## BiNbZr<sub>3</sub> (space group C2/m, #12)
r2SCAN meta-GGA results
density of states within about 0.2 eV of the Fermi level: 0.791 states/eV per atom

## RbTiSe2 (space group C2/c), (001) surface, 5.5 Å film
HSE06 hybrid DFT results
electron affinity: 3.50 eV

## C40 tantalum digermanide
HSE06 hybrid DFT results
computed band gap: 0.00 eV
measured: band gap 0 eV (C40, a metal, no gap)

## Bi<sub>2</sub>TmO<sub>4</sub>Cl (space group P4/mmm, #123), neutral missing Cl atom, 32 atoms/cell
HSE06 hybrid DFT results
remark: doubtful: the run may have ended in a false, metastable or unconverged electronic or spin state
density of states within about 0.4 eV of the Fermi level: 0.330 states/eV per atom
spin polarisation near the Fermi level: -94.36 %
net spin moment of the cell: 7.109 μB
largest spin moment on one atom: 1.765 μB

## GaInSeTe (space group R3m, #160), neutral missing Ga atom (next to 1 In and 3 Se), 32 atoms/cell
r²SCAN+D3(BJ) results
computed gap between filled and empty levels: 0.000 eV
computed widest gap near the Fermi level: 0.201 eV

## Fe<sub>4</sub>MoV<sub>5</sub> (space group P4/mmm, #123)
DFT (PBEsol) results
lowest optical phonon at the zone centre (negative if imaginary): 65.59 cm⁻¹

## Sn<sub>5</sub>Pt<sub>5</sub>Nb<sub>4</sub> (space group I-4, #82), neutral missing Sn atom (4-fold site), 28 atoms/cell
r²SCAN+D3(BJ) results
remark: doubtful: the moment doesn't fit the electron count, so bands are partly filled on this k-mesh
net spin moment of the cell: 1.108 μB
largest spin moment on one atom: 0.156 μB

## CuIr (space group P4/nmm, #129), (101) facet, 10.1 Å thick film
TASK results
work function: 4.59 eV

## K2CdGeSe4 (space group I-42m), (001) surface, 16.9 Å film
HSE06 hybrid DFT results
computed smallest direct gap: 0.599 eV

## pyrite-type SiN<sub>2</sub>, (001) facet, 4.4 Å thick film
WC results
ionization energy: 5.72 eV

## CoTlF<sub>6</sub> (space group R-3, #148), Pb-on-Tl substitution, 1 of 4 replaced
DFT (PBEsol) results
density of states within about 0.4 eV of the Fermi level: 0.461 states/eV per atom
spin polarisation near the Fermi level: -93.73 %
net spin moment of the cell: 15 μB
largest spin moment on one atom: 3.015 μB

## Ti3N (space group R-3c), (10-10) surface, 5.9 Å film
DFT-LDA results
remark: doubtful: it includes the strain energy of another functional's geometry
surface energy: 2.70 J/m2

## Ru<sub>5</sub>Si<sub>3</sub> (space group P6<sub>3</sub>/mcm, #193), neutral missing Ru atom (14-fold site), 32-atom host supercell, Ru-rich regime
HSE06 hybrid DFT results
remark: doubtful: it includes the strain energy of another functional's geometry
defect formation energy: 0.34 eV

## Nb<sub>2</sub>ZrHfS<sub>8</sub> (space group C2/m, #12)
HSEsol results
density of states within about 0.4 eV of the Fermi level: 0.290 states/eV per atom

## Cu<sub>4</sub>BaP<sub>2</sub> (space group C2/m, #12)
HSEsol+SOC results
density of states within about 0.2 eV of the Fermi level: 0.289 states/eV per atom

## La<sub>2</sub>Mg<sub>6</sub>Ge<sub>3</sub> (space group P-62m, #189)
r2SCAN meta-GGA results
energy of formation: -0.49 eV/atom